Simulation summary

At the DD-PBE0 on HSE06 geometries level, the Sc-Sc pair (Sc_{Mg}–Sc_{Mg}) in B1 magnesia (charge +1, spin 1/2, about D2h symmetry) shows a net spin on all the Mg atoms of 0.04 electrons, a net spin on all the O atoms of 0.18 electrons and a net spin on all the Sc atoms of 0.79 electrons.